| Crystal | Space group | System | Functional | Remark | Static permittivity |
|---|---|---|---|---|---|
| ordered Al0.5Ga1.5Se3 | P1 | - | DFT-PBEsol | doubtful | 11.5 |
| MgRaPH | P3m1 | -0.5% biaxial strain parallel to (0001) | DFT-PBEsol | - | 14.9 |
| ZrBi2CaO6 | R-3 | - | DFT-r2SCAN | - | 47.3 |
| Pb2Na2S3 | C2/m | - | DFT-PBEsol | - | 39.7 |